wurtzite AlN (P63mc), Hf on Al's site next to Sc on Al's site, charge -1, spin 1, about Cs symmetry | r2SCAN on HSE06 geometries | sum of Al atomic spin populations: 0.32 electrons | sum of Hf atomic spin populations: 0.65 electrons | sum of N atomic spin populations: 0.48 electrons | sum of Sc atomic spin populations: 0.55 electrons
ordered Hf₀.₅Zr₀.₅O₂ (Pc), interstitial N, total magnetic moment 1 μB for q = +4 and 0 μB for q = +3, metastable configuration at q = +3 | r2SCAN (remark: one charge is never the lowest (negative U); one charge would lose its carrier to a band; from an extrapolated curve; such barriers missed their lab check, and real ones can be far lower) | ΔEb for e⁻ capture (Marcus), initial charge state +4: 1.53 eV